formula & space group & functional & formation enthalpy [eV atom⁻¹] \\
\hline
Sr4Ga3Si & Pmm2, #25 & DFT (r2SCAN) & -0.50 \\
TaPd6In & P4/mmm, #123 & DFT (r2SCAN) & -0.48 \\
CdBeSe2 & I-42d, #122 & r²SCAN+rVV10 & -0.81 \\
NaTaN2 & P2/c & DFT (r2SCAN) & -1.12 \\
MgNiGe2O6 & R3, #146 & r²SCAN+U & -2.05 \\
Ba5Cd2Sb4O2 & C2/m, #12 & r²SCAN+rVV10 & -1.56 \\
Ge(CH5PO3N2)3(HPO3)(NH2)2 & P1, #1 & HSE06+D3 & -0.92 \\
MgTiN2 & Cm & DFT (r2SCAN) & -1.56 \\